{"formula": "rocksalt barium monotelluride", "sg": "Fm3̄m", "xc": "GW (G0W0@LDA)", "calculated lowest direct bandgap [eV]": 2.902}
{"formula": "Tl4O3", "case": "sheet, +2% biaxial strain in its plane", "xc": "vdW-DF-cx", "calculated lowest direct bandgap [eV]": 1.259}